Calculations on Mo2Al3Si in C2, #5 with r²SCAN yield a mean E_vac for a set of vacancies of 2.66 eV.
Calculations on TiAl4C4 in P-3m1, #164 with r²SCAN yield a net magnetic moment μ of 0.00 Bohr magnetons per atom.
Calculations on HfTaMoO6 in P21/c with r²SCAN+U+rVV10 yield a max. atomic moment of 1.72 Bohr magnetons, a μ_0M_s of 0.00 T and a lowest energy among non-FM spin configurations, referenced to FM of -4 meV per magnetic atom.
Calculations on W2MoSn in P4/nmm with r²SCAN yield an E_f of 0.16 eV per atom.
With r²SCAN, we obtain for Mo4Sb2O17 in P-1, #2 (element: O) an O vacancy formation energy E_vac at the surface of 1.99 eV.
With r²SCAN, we obtain for Rb2Mg3Mo6O16 in P-3m1, #164 a bulk elastic modulus of 114 GPa.
With r²SCAN, we obtain for La2Ta2C3 in C2/m, #12 a mass density of 9.00 g cm⁻³, a decomposition energy (negative if stable) of 80 meV/atom, an E_coh per atom of 7.07 eV per atom and a Fermi-level density of states of 0.44 per eV per atom.
With r²SCAN, we obtain for CsIr6Zn4As2 in P4/mmm, #123 a bulk elastic modulus of 89 GPa.